formula  case  functional  remark  total spin magnetization in charge state -1 [μ_B]  distance from the H atom to its nearest bonded neighbor, Si, in the -1 charge state [angstrom]  atomic charge of H in the intrinsic atomic orbital basis, charge state -1 [e]
interstitial H near the interface of SiO2 on Si(001) under 1.5% biaxial tension  5.5 Å into the amorphous SiO2 from interface 1, bonded to 1 O at charge +1, bonded to 1 Si at charge -1  hybrid DFT (HSE06)  one site in one model  0.00  1.486  -0.22